Computed values

ScHf2TaC4 (P2/m, monoclinic)
functional: DFT-r2SCAN
heat of formation: -1.01 eV/atom

Ti3Pd13 (P-6m2, hexagonal)
functional: SOGGA
remark: doubtful: it includes the strain energy of another functional's geometry
heat of formation: -0.51 eV/atom

PbSiGe2 (Amm2, orthorhombic)
functional: DFT-PBEsol
heat of formation: 0.21 eV/atom

AlB3N2P2 (Pmm2, orthorhombic)
functional: DFT-PBEsol
heat of formation: -0.37 eV/atom

Y2Zr2BiSb (Cmcm, orthorhombic)
functional: DFT-r2SCAN
heat of formation: -0.82 eV/atom

NaAg3HfTe4 (P-43m)
functional: DFT (LDA)
heat of formation: -0.35 eV/atom

LiAlSnPbO6 (R3)
functional: DFT (LDA)
heat of formation: -2.20 eV/atom

BiAsTe (Pnma, orthorhombic)
functional: vdW-DF2
heat of formation: -0.03 eV/atom

LaRu3Ni2 (P6/mmm, hexagonal)
functional: DFT-PBEsol
heat of formation: -0.02 eV/atom

Y3Rh2Au (P4/mmm, tetragonal)
functional: DFT-HSE06
heat of formation: -0.98 eV/atom

NiPdIn2 (Pmmm), Pmmm order
functional: DFT-PBEsol
heat of formation: -0.32 eV/atom

Ba4O3 (R-3m, rhombohedral)
functional: optB88-vdW
remark: doubtful: it includes the strain energy of another functional's geometry
heat of formation: -2.50 eV/atom

CdPbAs2 (Ama2)
functional: DFT-HSE06
remark: doubtful: it includes the strain energy of another functional's geometry
heat of formation: -0.03 eV/atom

ordered InP0.6As0.4 (C2, monoclinic)
functional: PBEsol+D3(BJ)
remark: doubtful: it includes the strain energy of another functional's geometry
heat of formation: -0.13 eV/atom

Mn2HgS2Te (Imm2, orthorhombic)
functional: MACE-MPA-0 (machine-learned potential)
remark: not the ground state
heat of formation: -0.34 eV/atom

NiMoCl6 (R-3)
functional: DFT-PBEsol
heat of formation: -0.79 eV/atom